DFT results

DD-r²SCAN predicts that the C<sub>N</sub>–Sc<sub>Al</sub> pair in 2H-aluminum nitride (lowest-energy structure taken separately for each charge) (remark: the pair may not be bound; not checked against measurements) has a min eig(P<sub>ij</sub>), elastic dipole tensor, q = -1, E<sub>F</sub> − E<sub>VBM</sub> = 0 (positive for expansion) of 3.0 eV, a middle eigenvalue of the elastic dipole tensor, charge state -1, E<sub>F</sub> at the valence band maximum (positive for lattice expansion) of 22.5 eV and a highest principal component of the elastic dipole tensor, P<sub>max</sub> (charge state -1, Fermi level at the valence band maximum, positive for expansion of the host) of 22.5 eV.
r²SCAN gives the Cl<sub>i</sub> defect in cubic boron arsenide (ground-state configuration along the migration path) (remark: not checked against measurements) a min eig(P<sub>ij</sub>), elastic dipole tensor, q = -1, E<sub>F</sub> − E<sub>VBM</sub> = 0 (positive for expansion) of 8.5 eV, a middle eigenvalue of the elastic dipole tensor, charge state -1, E<sub>F</sub> at the valence band maximum (positive for lattice expansion) of 8.9 eV and a highest principal component of the elastic dipole tensor, P<sub>max</sub> (charge state -1, Fermi level at the valence band maximum, positive for expansion of the host) of 45.9 eV.